Q: What does RPBE on rescaled r2SCAN geometries give for a free-standing [110] nanowire (d = 0.97 nm) of HfAl3 (space group I4/mmm) (D022, Al18Hf6 per repeat unit, i.e. 24 atoms)?
A: The density of states at the Fermi level is 0.611 states/(eV atom).

Q: What does LDA on PBEsol geometries give for structurally amorphous Ru36Mo54N10 (quenched from the melt) (remark: a learned potential made the glass)?
A: The density of states at the Fermi level is 0.82 states/(eV atom).

Task: estimate the PBEsol on rescaled r2SCAN geometries result for a free-standing (110) nanofilm (thickness 1.31 nm) of Al3Ru2 (space group I4/mmm) (6-layer slab).
Answer: density of states at the Fermi level 0.566 states/(eV atom)

Q: What does DFT-PBEsol give for random substitution of tungsten by tin in W (space group Im-3m) (defect-to-lattice-site ratio 3.0:100)?
A: The density of states at the Fermi level is 0.43 states/(eV atom).

Q: What does DFT-r2SCAN give for a free-standing 1.1 nm thick (100) film of AuAl2 (space group Fm-3m) (7 atomic layers, both faces Al-terminated)?
A: The density of states at the Fermi level is 0.348 states/(eV atom).

Q: What does r2SCAN on PBEsol geometries give for randomly placed Ti atoms on Al sites in NiAl (space group Pm-3m) (6.1 per 100 lattice sites, or 12% of the Al sites)?
A: The density of states at the Fermi level is 0.41 states/(eV atom).

Task: estimate the LDA on PBEsol geometries result for amorphous Ru36Al54O10 (melt-quenched) (remark: its elements have begun to separate, so it may depend on the cell's size; a learned potential made the glass).
Answer: density of states at the Fermi level 0.46 states/(eV atom)

Task: estimate the r2SCAN on PBEsol geometries result for random substitution of ruthenium by nickel in AlRu (space group Pm-3m) (concentration 6% on the ruthenium sublattice, 2.8 per 100 sites overall).
Answer: density of states at the Fermi level 0.73 states/(eV atom)

Task: estimate the RPBE on rescaled r2SCAN geometries result for a free-standing (0001) nanofilm (thickness 1.08 nm) of Os (space group P63/mmc) (5 atomic planes, ordered array of 7.7 F adatoms per nm² on the upper surface).
Answer: DOS(EF) normalised by the number of atoms in the conductor 0.890 states/(eV atom)

Task: estimate the PBEsol on rescaled r2SCAN geometries result for a free-standing (112) nanofilm (thickness 1.13 nm) of NbAs (space group I41md) (10 atomic layers thick, inequivalent surfaces, Nb-terminated top covered by an ordered nitrogen overlayer at 3.2 atoms nm⁻²) (remark: functionals differ widely on its moments).
Answer: DOS(EF) normalised by the number of atoms in the conductor 0.511 states/(eV atom)

Q: What does PBEsol + non-self-consistent spin-orbit coupling on rescaled r2SCAN geometries give for a free-standing (110) nanofilm (thickness 1.46 nm) of Al2Pt (space group Fm-3m) (7-layer slab)?
A: The density of states at the Fermi level is 0.420 states/(eV atom).

Task: estimate the RPBE on rescaled r2SCAN geometries result for a free-standing [100] nanowire (d = 0.61 nm) of TaN (space group Fm-3m) (modeled as a periodic Ta6N6 cell of 12 atoms) (remark: partly reconstructed from the ideal cut).
Answer: density of states at the Fermi level 0.393 states/(eV atom)

Task: estimate the RPBE on rescaled r2SCAN geometries result for a free-standing [110] nanowire (d = 2.05 nm) of Au (space group Fm-3m) (55-atom repeat unit).
Answer: density of states at the Fermi level 0.302 states/(eV atom)

Task: estimate the DFT-PBEsol result for random substitution of molybdenum by niobium in Mo (space group Im-3m) (defect-to-lattice-site ratio 6.0:100).
Answer: density of states at the Fermi level 0.52 states/(eV atom)

Task: estimate the LDA on PBEsol geometries result for random substitution of titanium by tantalum in TiN (space group Fm-3m) (concentration 6% on the titanium sublattice, 2.9 per 100 sites overall).
Answer: density of states at the Fermi level 0.41 states/(eV atom)

Q: What does PBEsol + non-self-consistent spin-orbit coupling on rescaled r2SCAN geometries give for a free-standing 0.45 nm diameter [0001] nanowire of Al3Ir (space group P63/mmc) (8 atoms per repeat, as Al6Ir2) (remark: partly reconstructed from the ideal cut; run without spin, though it may be magnetic)?
A: The density of states at the Fermi level is 0.923 states/(eV atom).